First-principles data

| crystal | symmetry | case | theory | remark | result |
|---|---|---|---|---|---|
| corundum (Al2O3) | - | C_Al-O_i complex | r2SCAN meta-GGA | C_Al–O_i(-7) is lower with its parts further apart; the host may rearrange around C_Al–O_i(-7); some electrons of C_Al–O_i(-7) may be the host's own; C_Al–O_i(-7) may not be converged | metastable (6−/7−) thermodynamic transition level above the valence band edge 6.63 eV |
| orthorhombic TlFe2Se2(010) surface | No. 63 | terminated by Tl over Se | r2SCAN meta-GGA | - | site-projected magnetic moment of the outermost Fe atoms 3.04 Bohr magnetons |
| tetragonal MgCo2Si(100) surface | No. 123 | terminated by half a layer of Co over MgSi | r2SCAN meta-GGA | - | surface relaxation Δz of the outer Co atoms (relative to the slab center, outward positive) -0.12 Å |
| orthorhombic ZrCuSi(101) surface | No. 62 | terminated by Zr2Si over Cu | r2SCAN meta-GGA | - | average surface stress (f_xx + f_yy)/2 (positive in tension) 1.1 N/m |